Computed values

Crystal & Symmetry & Functional & Result \\
\hline
Ba$_{2}$LuInO$_{5}$ & #8 & DFT (PBEsol) & volume 17 Å³/atom \\
MgZn$_{7}$S$_{5}$Se$_{3}$ & #8 & r2SCAN meta-GGA & cell length a 26.42 Å; lattice parameter b 3.907 Å; unit cell dimension c 6.769 Å \\